| crystal | theory | remark | energy barrier for migration of the pair formed by Co on a Ru site and a Ru vacancy [eV] |
|---|---|---|---|
| Co diffusion in bulk hcp Ru | RPBE | the same calculation in r2SCAN missed its lab check | 1.95 |